| crystal | symmetry | case | theory | electronic density of states near the Fermi level (within about 0.2 eV) [states/eV per atom] | strain energy E_s [meV per atom] | axial stress under uniaxial loading (tensile positive) [GPa] |
|---|---|---|---|---|---|---|
| In-Bi compound InBi2 | P6/mmm | +0.8% uniaxial strain along [1-100] | PBEsol | 0.508 | 0.113 | 0.112 |